DFT results

We ran LDA on Sn3PbO8 [Pm] (remark: doubtful: it includes the strain energy of another functional's geometry) and found that its mixing enthalpy with respect to Pnma PbO2 and Pnma SnO2 is 10.77 meV per atom.